{"compound": "Au2GeSb", "space_group": "No. 166", "system": "(11-20) face, 4.0-Å-thick slab", "method": "SCAN+rVV10", "density of states within about 0.2 eV of the Fermi energy [states/eV per atom]": 0.396}
{"compound": "MgYGe", "space_group": "No. 139", "method": "AM05", "density of states within about 0.2 eV of the Fermi energy [states/eV per atom]": 0.339, "G_VRH [GPa]": 53.79, "Hill-averaged Young's modulus [GPa]": 128.5, "elastic stiffness c11 [GPa]": 132.3, "elastic stiffness c12 [GPa]": 59.54, "elastic stiffness c13 [GPa]": 21.89}
{"compound": "HfZr4C4N", "space_group": "I4/mmm", "system": "(001) surface, 11.6 Å film", "method": "DFT-PBEsol", "density of states within about 0.2 eV of the Fermi energy [states/eV per atom]": 0.189}
{"compound": "Mo2PtPd6", "space_group": "No. 12", "system": "(001) face, 11.6-Å-thick slab", "method": "DFT-PBEsol", "density of states within about 0.2 eV of the Fermi energy [states/eV per atom]": 1.193}
{"compound": "La2Pd2Sn", "system": "(100)-cut slab, thickness: approx. 12 Å, indexing: ordered cell, substitution: Y for outermost La", "method": "DFT-PBEsol", "density of states within about 0.2 eV of the Fermi energy [states/eV per atom]": 0.513}
{"compound": "Ta5Pt", "space_group": "No. 65", "system": "(100) face, 10.0-Å-thick slab", "method": "DFT-PBEsol", "density of states within about 0.2 eV of the Fermi energy [states/eV per atom]": 1.020}
{"compound": "Ba2Cu6P3", "space_group": "P-62m", "system": "(10-10) surface, 13.3 Å film", "method": "DFT-HSE06", "density of states within about 0.2 eV of the Fermi energy [states/eV per atom]": 0.125}
{"compound": "Hf4CuZn3", "space_group": "No. 123", "system": "(110) face, 6.8-Å-thick slab", "method": "DFT-PBEsol", "remark": "doubtful", "density of states within about 0.2 eV of the Fermi energy [states/eV per atom]": 1.015}
{"compound": "U2Fe2Sn", "space_group": "No. 127", "method": "DFT (LDA)", "density of states within about 0.2 eV of the Fermi energy [states/eV per atom]": 0.905}
{"compound": "SrAuAg2", "space_group": "No. 160", "system": "(11-20) face, 4.7-Å-thick slab", "method": "DFT-r2SCAN", "density of states within about 0.2 eV of the Fermi energy [states/eV per atom]": 0.339}
{"compound": "SrCuZn2Ga", "space_group": "Imm2", "system": "(010) surface, 8.5 Å film", "method": "DFT-r2SCAN", "density of states within about 0.2 eV of the Fermi energy [states/eV per atom]": 0.633}
{"compound": "rock-salt thorium monocarbide", "system": "(001) face, 5.3-Å-thick slab", "method": "rev-vdW-DF2", "density of states within about 0.2 eV of the Fermi energy [states/eV per atom]": 0.272}
{"compound": "Mo2IrNiGe2", "space_group": "P-4m2", "method": "r2SCAN+rVV10", "density of states within about 0.2 eV of the Fermi energy [states/eV per atom]": 0.963}
{"compound": "PtNiZn3", "space_group": "No. 15", "system": "(001) face, 4.3-Å-thick slab", "method": "DFT-HSE06", "remark": "doubtful", "density of states within about 0.2 eV of the Fermi energy [states/eV per atom]": 0.382}
{"compound": "Ta5Mo4Co", "space_group": "No. 123", "method": "DFT-r2SCAN", "density of states within about 0.2 eV of the Fermi energy [states/eV per atom]": 0.645}
{"compound": "CaRhBi2", "space_group": "No. 129", "system": "(101) face, 8.2-Å-thick slab", "method": "rev-vdW-DF2", "density of states within about 0.2 eV of the Fermi energy [states/eV per atom]": 0.349}
{"compound": "Hf2ZrVN4", "space_group": "R3m", "method": "DFT-HSE06", "density of states within about 0.2 eV of the Fermi energy [states/eV per atom]": 0.351}
{"compound": "LaRhGeO", "space_group": "P4/nmm", "system": "(100) surface, 6.2 Å film", "method": "DFT-HSE06", "density of states within about 0.2 eV of the Fermi energy [states/eV per atom]": 0.184}
{"compound": "NiAg8", "space_group": "I4/mmm", "system": "(110) surface, 12.0 Å film", "method": "DFT (LDA)", "density of states within about 0.2 eV of the Fermi energy [states/eV per atom]": 0.327}
{"compound": "TiWN2", "space_group": "No. 156", "system": "(11-20) face, 4.6-Å-thick slab", "method": "r2SCAN+D3(BJ)", "density of states within about 0.2 eV of the Fermi energy [states/eV per atom]": 0.380}
{"compound": "Pd4Au3", "system": "(001)-cut slab, thickness ≈ 10 Å, indexed as {110} in the underlying cubic cell, Pt substituted for the outermost Pd", "method": "DFT (LDA)", "density of states within about 0.2 eV of the Fermi energy [states/eV per atom]": 1.278}
{"compound": "Pd13Si2", "space_group": "No. 2", "system": "(010) face, 12.0-Å-thick slab", "method": "r2SCAN+SOC", "density of states within about 0.2 eV of the Fermi energy [states/eV per atom]": 0.673}
{"compound": "ScV2Ga4", "space_group": "No. 139", "system": "(101) face, 4.0-Å-thick slab", "method": "DFT (LDA)", "density of states within about 0.2 eV of the Fermi energy [states/eV per atom]": 0.983}
{"compound": "Pt2Al", "system": "(100) film, about 11 Å thick, with Ir for the outermost Pt", "method": "HISS", "density of states within about 0.2 eV of the Fermi energy [states/eV per atom]": 0.372}
{"compound": "La3Rh2PtSn3", "space_group": "P-62m", "system": "(10-10) surface, 19.4 Å film", "method": "vdW-DF2", "density of states within about 0.2 eV of the Fermi energy [states/eV per atom]": 0.649}
{"compound": "Ru2PtNi", "space_group": "No. 160", "method": "SOGGA", "density of states within about 0.2 eV of the Fermi energy [states/eV per atom]": 1.299, "Fermi-surface average of vF [10⁵ m/s]": 3.572}
{"compound": "Rh3NiGa2", "space_group": "P4/mmm", "system": "(110) surface, 8.4 Å film", "method": "DFT-HSE06", "density of states within about 0.2 eV of the Fermi energy [states/eV per atom]": 0.254, "highest spin magnetic moment among all atomic sites [μB]": 1.412}
{"compound": "Sc2HfRu3", "space_group": "No. 123", "system": "(101) face, 6.0-Å-thick slab", "method": "DFT-PBEsol", "density of states within about 0.2 eV of the Fermi energy [states/eV per atom]": 0.635}
{"compound": "Zr4RuRh", "space_group": "No. 123", "system": "(110) face, 6.9-Å-thick slab", "method": "r2SCAN+rVV10", "remark": "doubtful", "density of states within about 0.2 eV of the Fermi energy [states/eV per atom]": 0.995}
{"compound": "Zr3O", "system": "(10-10)-cut slab, approximately 8 Å thick, with S on the outermost O sites", "method": "DFT-PBEsol", "density of states within about 0.2 eV of the Fermi energy [states/eV per atom]": 0.726}
{"compound": "TiMoReS6", "space_group": "No. 8", "system": "2D form, 1-layer slab", "method": "r2SCAN+D3(BJ)", "density of states within about 0.2 eV of the Fermi energy [states/eV per atom]": 0.180}
{"compound": "TaFeSi", "space_group": "Pnma", "system": "(100) surface, 6.1 Å film", "method": "DFT (LDA)", "remark": "doubtful: the result may owe much to the strain of another method's geometry", "density of states within about 0.2 eV of the Fermi energy [states/eV per atom]": 1.102, "spin polarization near EF [%]": -18.14, "highest spin magnetic moment among all atomic sites [μB]": 2.071}